Simulation summary

V5Si (Cmmm), -1% biaxial strain in the (001) plane by DFT (PBEsol) -> mean density of states in a window of roughly ±0.2 eV centred on EF 0.984 states/eV per atom, strain-induced change in total energy 2.250 meV atom⁻¹, average of the two in-plane principal stresses (tension taken as positive) -2.526 GPa
Hf2MoS6 (R-3), 2 GPa by DFT-LDA (remark: doubtful) -> mean density of states in a window of roughly ±0.2 eV centred on EF 0.641 states/eV per atom